crystal	system	method	remark	ECN(O)	mean bond distance of O to its bonded neighbours [angstrom]
polar orthorhombic (Pca21) Hf0.5Zr0.5O2 with Li on 6.25% of the cation sites and compensating vacancies on 4.69% of the O sites	stress-free, one quasi-random Hf15Zr15Li2O61 cell	r2SCAN+rVV10	the polar phase is strongly distorted	3.4	2.125